Simulation summary

GeSi3 (#115), Pt incorporated on the Ge sublattice, ordered alloy, chemical potentials referenced to the elemental phases by rev-vdW-DF2 with HSE06 band edges (remark: not checked against measurements) => formation energy with Fermi level in mid gap 0.09 eV, most stable charge with Fermi level in mid gap 0.00 e
InAl7N8 (#8), interstitial As atom, ordered alloy, chemical potentials referenced to the elemental phases by r2SCAN with HSE06 band edges (remark: a lower state may be missing; not checked against measurements) => formation energy with Fermi level in mid gap 7.44 eV, most stable charge with Fermi level in mid gap 1 e
α-GeTe (R3m), S on Te's site, with the pure elements as reservoirs by r2SCAN+rVV10 with HSE06 band edges (remark: not checked against measurements) => formation energy with Fermi level in mid gap -0.15 eV, most stable charge with Fermi level in mid gap 0.00 e
CuAu-I GaAlAs2, Mo incorporated on the Ga sublattice, ordered alloy, chemical potentials referenced to the elemental phases by HSE06 (remark: a hybrid suits this metal reservoir poorly; not checked against measurements) => formation energy with Fermi level in mid gap 2.84 eV, most stable charge with Fermi level in mid gap 1 e, formation energy with Fermi level at valence band top (charge +1) 1.92 eV, formation energy with Fermi level at valence band top (charge 0) 2.91 eV, formation energy with Fermi level at valence band top (charge -1) 4.42 eV
zinc-blende GaAs (F-43m), Sn on Ga's site, with the pure elements as reservoirs by HSE06 (remark: not checked against measurements) => formation energy with Fermi level in mid gap 1.01 eV, most stable charge with Fermi level in mid gap 1 e, formation energy with Fermi level at valence band top (charge +1) 0.33 eV
monoclinic As2Se3 (P21/c), Zn on As's site, on the 4e site with 3 Se neighbours at a mean 2.42 Å, with the pure elements as reservoirs by rev-vdW-DF2 with HSE06 band edges (remark: not checked against measurements) => formation energy with Fermi level in mid gap -0.15 eV, most stable charge with Fermi level in mid gap -1 e
2H-MoS2 (P63/mmc), interstitial Pd, with the pure elements as reservoirs by r2SCAN+rVV10 with HSE06 band edges (remark: a lower state may be missing; not checked against measurements) => formation energy with Fermi level in mid gap 1.18 eV, most stable charge with Fermi level in mid gap 0.00 e
corundum (Al2O3), Fe incorporated on the Al sublattice, chemical potentials referenced to the elemental phases by rev-vdW-DF2 with HSE06 band edges (remark: not checked against measurements) => formation energy with Fermi level in mid gap 5.24 eV, most stable charge with Fermi level in mid gap 0.00 e
cubic La2O3 (Ia-3), Bi on La's site, on the 8a site with 6 O neighbours at a mean 2.45 Å, with the pure elements as reservoirs by r2SCAN with HSE06 band edges (remark: not checked against measurements) => formation energy with Fermi level in mid gap 6.19 eV, most stable charge with Fermi level in mid gap 0.00 e
zinc blende CdS (#216), interstitial W atom, chemical potentials referenced to the elemental phases by rev-vdW-DF2 with HSE06 band edges (remark: a lower state may be missing; not checked against measurements) => formation energy with Fermi level in mid gap 4.10 eV, most stable charge with Fermi level in mid gap 2 e
zinc-blende GeSi (F-43m), Sn on Ge's site, with the pure elements as reservoirs by r2SCAN with HSE06 band edges (remark: not checked against measurements) => formation energy with Fermi level in mid gap 0.56 eV, most stable charge with Fermi level in mid gap 0.00 e
CdI2-type HfS2, C incorporated on the S sublattice, chemical potentials referenced to the elemental phases by rev-vdW-DF2 with HSE06 band edges (remark: not checked against measurements) => formation energy with Fermi level in mid gap 4.67 eV, most stable charge with Fermi level in mid gap -2 e